crystal	space group	system	theory	remark	result
C	Fd-3m	B on C's site next to S on C's site, charge -1	r2SCAN	such values missed their lab check; one k-point can split like atoms by about 0.3 eV	initial-state C 1s binding-energy shift from the perfect crystal (one atom 2.7 Å from the defect's centre) -0.87 eV; initial-state C 1s binding-energy shift from the perfect crystal (mean over 2 atoms 2.8 Å from the defect's centre) -1.01 eV; initial-state C 1s binding-energy shift from the perfect crystal (one atom 3.1 Å from the defect's centre) -0.87 eV; initial-state C 1s binding-energy shift from the perfect crystal (mean over 2 atoms 3.2 Å from the defect's centre, the lower in value of 2 sorts there) -0.74 eV; initial-state C 1s binding-energy shift from the perfect crystal (mean over 2 atoms 3.2 Å from the defect's centre, the higher in value of 2 sorts there) -0.67 eV
4H-silicon carbide	P63mc, #186	Si-Si pair (Si_C–Si_C), 4H, q = +2, C site (4 × Si at 1.88–1.90 Å)	r2SCAN	such values missed their lab check	initial-state C 1s binding-energy shift from the perfect crystal (one atom 2.8 Å from the defect's centre) 0.64 eV; initial-state C 1s binding-energy shift from the perfect crystal (one atom 2.9 Å from the defect's centre, the lower in value of 2 sorts there) 0.63 eV; initial-state C 1s binding-energy shift from the perfect crystal (mean over 2 atoms 2.9 Å from the defect's centre, the higher in value of 2 sorts there) 1.08 eV; initial-state C 1s binding-energy shift from the perfect crystal (one atom 3.4 Å from the defect's centre) 0.69 eV; initial-state C 1s binding-energy shift from the perfect crystal (mean over 3 atoms 3.5 Å from the defect's centre) 0.72 eV; initial-state C 1s binding-energy shift from the perfect crystal (mean over 2 atoms 4.6 Å from the defect's centre) 1.17 eV